Calculations on the C_Si–Li_i center in quartz (silicon(IV) oxide) [No. 154] (charge -1, C1 symmetry, atom: the defect's C, with 2 O as neighbours) with DFT-r2SCAN yield an on-site force constant along the stiffest axis (all other atoms fixed) of 41.8 eV/Å², an intermediate principal value of the onsite force-constant tensor Φii (all other atoms clamped) of 33.2 eV/Å² and a minimum principal value of the onsite force-constant tensor Φii (all other atoms clamped) of 3.89 eV/Å².

With r2SCAN with semicore states, we obtain for a Zn atom (bonded to 4 O at 1.89 to 2.08 Å) in amorphous In-Zn mixed oxide with a molar In-to-Zn ratio of 1:3 (melt-quench model no. 3, without defects) (remark: such values missed their lab check; a learned potential made the glass) a nuclear quadrupole coupling constant C_Q of ⁶⁷Zn of 22.3 MHz.

With B2GP-PLYP-D3(BJ)//ωB97X-D3(BJ), we obtain for gaseous GaH2(OH2) (name: aquadihydridogallium) (remark: not checked against measurements) a vertical IE of 7.05 eV, an AIE of 5.71 eV, a vertical first electron affinity of 0.08 eV, an EA (adiabatic, anion made up of loosely associated fragments) of 1.22 eV and a vertical detachment energy (VDE) of the anion as a loosely bound fragment complex of 2.05 eV.

Calculations on the reaction O-H* + Hf(OiPr)4 → O-Hf(OiPr)3* + iPrOH (Hf(OiPr)4 = tetraisopropoxohafnium) on amorphous TiO2 with 4.1 OH per nm² (1.46 nm² cell, gas at 10 Pa) with transition-state theory on optB88-vdW//r2SCAN+rVV10 (remark: r2SCAN+rVV10 missed its lab check on sticking probabilities; includes a surface proton's move; no saddle was found; one patch of a glass that a learned potential made; the path is probably at a poor site) yield a log10 of the net rate per site in s⁻¹ at 150 °C, ignoring competing reactions of 1.1, a log10 of the net rate per site in s⁻¹ at 250 °C, ignoring competing reactions of 3.9, a log10 of the net rate per site in s⁻¹ at 350 °C, ignoring competing reactions of 4.0 and a log10 of the net rate per site in s⁻¹ at 450 °C, ignoring competing reactions of 4.0.

Calculations on amorphous InGaZnO4 (defect-free) with DFT-r2SCAN (remark: such values missed their lab check, which had only other elements; a learned potential made the glass) yield a site- and sample-averaged magnitude of the quadrupolar coupling C_Q for ¹¹⁵In (8 quenched samples) of 200 MHz, a smallest site-averaged ¹¹⁵In C_Q magnitude among 8 quenched models of 184 MHz, a highest per-sample mean magnitude of the ¹¹⁵In nuclear quadrupole coupling constant C_Q across 8 quenched samples of 228 MHz and a scatter (1σ) of the mean size of the quadrupole coupling C_Q of ¹¹⁵In (over 8 quenched samples) of 15 MHz.

Calculations on the reaction Ru(EtCp)(dmpd)* → Ru(cyclo[C(CHCH3)CHCHCHCH])(dmpd)* + H* on Ru(0001) precovered with 1.3 dmpd per nm² (1.59 nm² cell, dmpd: 2,4-dimethylpentadienyl) with harmonic transition-state theory on optB88-vdW//rev-vdW-DF2 (remark: the same calculation in rev-vdW-DF2 missed its lab check on clean surfaces' barriers; any barrier to entering the layer is left out; may be too fast, as any rise to the separated fragments isn't counted) yield a log10 of the probability of reaction per impinging gas molecule at 300 °C, provided the layer does not block it of 0.0.

With TASK on r2SCAN geometries, we obtain for InGaZnO4 (R3m) containing 3.1×10²¹ cm⁻³ of Nb_Zn defects (25% of Zn sites) (Ga and Zn ordered into separate layers, periodic impurities in the neutral charge state, lattice vectors from r2SCAN before doping, SOC off) (remark: not checked against measurements; the valence band edge is ill-defined) a mean energy of the lowest majority-spin Nb d level in the conduction band (above the valence band edge) of 3.30 eV, a bottom of the lowest majority-spin Nb d level in the conduction band (above the valence band edge) of 3.21 eV, a top of the lowest majority-spin Nb d level in the conduction band (above the valence band edge) of 3.43 eV, an electron occupancy of the lowest spin-up (majority) Nb d level in the conduction band of 100 % and a share on Nb of the lowest majority-spin Nb d level in the conduction band of 79 %.

With DFT (LDA), we obtain for C-doped monoclinic HfO2 (P21/c) with 6.25% of cation sites substituted (unstressed, disorder represented by a single Hf30C2O64 quasirandom cell) (remark: not checked against measurements) a ΔE relative to the polar Pca2_1 phase of -50.9 meV per formula unit.